Formula, Case, Method, Total carbon spin population [electrons], Total molybdenum spin population [electrons], Total silicon spin population [electrons]
zinc-blende SiC, "point defect Mo_Si, 3C, 0 charge state, spin-1, nearly tetrahedral (T_d) symmetry", r2SCAN on HSE06 geometries, 0.21, 1.52, 0.27